Computed values

the gas-phase dissociative ionization e⁻ + Ti(vinyl)(OMe)3 → Ti(vinyl)(OMe)2 + OCH3⁺ (rearranged) + 2 e⁻ was studied in B2GP-PLYP-D3(BJ)//ωB97X-D3(BJ) (remark: not checked against measurements), where its thermochemical threshold energy at 0 K equals 11.60 eV.
Within PBE0-D3(BJ)//ωB97X-D3(BJ), the gas-phase dissociative ionization e⁻ + Zr(NEtMe)2 → Zr(NEtMe)⁺ (rearranged) + NEtMe + 2 e⁻ (remark: not checked against measurements; a ground state's spin is unsure) is found to have a thermochemical threshold energy at 0 K of 9.27 eV.
the Au(C2H4)⁺ + Cl + 2e⁻ channel in electron ionization of gaseous AuCl(C2H4) was studied in r2SCAN-D4//ωB97X-D3(BJ) (remark: not checked against measurements), where its thermochemical threshold energy at 0 K equals 11.51 eV.
the fragmentation of an isolated GeF3(NH2) molecule into GeF3⁻ and NH2 upon electron attachment was studied in CCSD(T)//ωB97X-D3(BJ) (remark: not checked against measurements), where its thermochemical threshold energy at 0 K equals 0.22 eV.